Y2SiC2N6 (C2/m) was studied in SG4 (remark: doubtful: it includes the strain energy of another functional's geometry), where its mixing enthalpy with respect to C2/m Y2C3N6 and C2/m Y2Si3N6 equals 273.5 meV/atom. Within PBEsol, Pb2Sn2S3Se (R-3m) (under uniaxial strain of -1.5% in the [0001] direction) is found to have a volume per atom of 25.2 Å^3/atom. MgHgZnS3 (Imm2) was studied in r²SCAN+D3(BJ)-ATM, where its effective mass of electrons equals 0.19 m0. Within MACE-MPA-0 (machine-learned potential), CaCu4Sb2 (R-3m) (remark: doubtful: the cell is unstable against strain in DFT) is found to have an elastic modulus C11 of 113.9 GPa, an elastic modulus C12 of 51.07 GPa, an elastic modulus C13 of 39.09 GPa, an elastic modulus C33 of 76.43 GPa and an elastic modulus C44 of -21.75 GPa. GaAl2N3 (P4/nmm) (at 10 GPa) was studied in PET-OMAD-S (machine-learned potential), where its volume per atom equals 8.4 Å^3/atom. Ta2V (P4/nmm) was studied in HSE06, where its volume per atom equals 16.5 Å^3/atom. Within PET-MAD-S 1.6+D3(BJ) (machine-learned potential), Mo4S7Se (Cm) is found to have a lowest zone-centre optic mode frequency (negative when imaginary) of 30.41 1/cm. Within BLYP, LaCu3B (Pm-3m) is found to have a density of electronic states g(E) within roughly 0.2 eV on either side of the Fermi level of 0.574 states/eV per atom. HfTi2CN (Imm2) was studied in r2SCAN, where its calculated energy gap equals 0.00 eV. Al2B2PAs3 (Cm) was studied in r²SCAN+D4 (remark: doubtful: it includes the strain energy of another functional's geometry), where its enthalpy of formation equals -0.18 eV per atom. Zr4Rh4AsP3 (P-43m) was studied in PBEsol, where its enthalpy of formation equals -1.07 eV per atom. CsTlGeCl5Br (Imm2) was studied in LDA, where its volume per atom equals 25.5 Å^3/atom. ScZrRhCu (F-43m) (biaxially strained by +2.25% in the (001) plane, cell otherwise fixed) was studied in BLYP, where its calculated energy gap equals 0.00 eV. Within r2SCAN, CsCuSe (Cmcm) (under uniaxial strain of -2.4% in the [100] direction) is found to have a maximum distance from Se to its first-shell neighbors of 2.268 Å and an average Poisson strain of 0.631 %. LiInSb (P-3m1) was studied in PBEsol, where its enthalpy of formation equals -0.29 eV per atom. SnGe5S2Te4 (Cm) (under uniaxial strain of +2% in the [100] direction) was studied in PBEsol, where its lowest zone-centre optic mode frequency (negative when imaginary) equals 42.60 1/cm. Within HSE06, NbNi4 (I4/m) (remark: without LO-TO splitting) is found to have a maximum zone-center phonon frequency (no LO-TO splitting) of 240 1/cm. aluminum orthovanadate (F-43m) was studied in PBEsol+U (remark: without LO-TO splitting), where its maximum zone-center phonon frequency (no LO-TO splitting) equals 1023 1/cm. ZrTi5O3 (P31m) was studied in RPA@r²SCAN, where its enthalpy of formation equals -1.88 eV per atom. Mg3Y2Sc (P4/mmm) was studied in PBEsol, where its basal-plane ρλ equals 11.56 10⁻¹⁶ Ω m², its c-axis resistivity scaling figure of merit (ρ0λ) equals 14.08 10⁻¹⁶ Ω m² and its ν (Hill average) equals 0.286. Sr2Ca4TeSe5 (C2) (applied [100]–[010] shear of +2.25%) was studied in HSE06, where its calculated minimum vertical band gap equals 3.375 eV, its strain energy equals 1.352 meV/atom and its shear stress σs equals 0.669 GPa. Li6SbO5I (F-43m) was studied in vdW-DF2, where its elastic modulus C44 equals 35.12 GPa, its ν (Hill average) equals 0.254, its polycrystalline longitudinal elastic wave velocity vl equals 5.118 km/s, its shear sound speed (polycrystalline) equals 2.939 km/s and its elastic Debye temperature θD equals 406.2 K. BaTa2O6 (P-31m) was studied in LDA (remark: doubtful), where its effective mass of electrons equals 1.95 m0. Within HSE06, CsRbTe (P4/nmm) (+3% isotropic strain within the (001) plane) is found to have a calculated energy gap of 2.52 eV.